DFT results

a freestanding HfO2 membrane with (011) faces and 8 cation layers, derived from the polar oIII polymorph (Pca2_1) (bulk P along [001], 1 surface oxygen per face per 37 Å² cell replaced, each by 2 chlorine atoms) was studied in one-shot HSE06 on r2SCAN+rVV10 orbitals and geometries (remark: not checked against measurements; includes the effect of the field from its faces' net charge; it may have no barrier to the lower form; rough, as the bare film leaves this phase; only metastable), where its energy change from the bare film (per O replaced by 2 Cl, taking up HCl and giving off H2O, negative if favorable) equals -1.345 eV.